Q: What does r2SCAN+rVV10 give for a surface Al atom (bonded to F and 3 O, and to F of the adsorbate; 1.3 Å below the adsorbate-free surface's top heavy atom) beside reacted XeF2 (split into Xe (with no bond to the surface) and 2 × F (on Al)) on amorphous Al2O3 surface at a coverage of 7.2 F atoms per nm² (0.90 nm⁻² coverage) (remark: one small patch, and a learned potential made the glass; the surface is metastable, as it has a lower form; other products may be lower)?
A: The bond length Al-F is 1.79 Å, the shortest bond length Al-O is 1.86 Å, the longest bond length Al-O is 2.09 Å and the bond length Al-F (to the adsorbate) is 1.65 Å.

Q: What does HISS give for P on O's site in InGaZnO4 [P2/m] (with its cations ordered, on the O site with 3 In + 1 Zn neighbours at a mean 2.12 Å, net spin 1 μB at charge +4 and 0 μB at charge +3) (remark: it has rearranged away from the named sites; one charge is never the lowest (negative U); an unsure charge correction; one vibration describes it poorly; from an extrapolated curve; such barriers missed their lab check, and real ones can be far lower)?
A: The classical capture barrier from the configuration-coordinate curves (electron capture at charge +4) is 0.06 eV.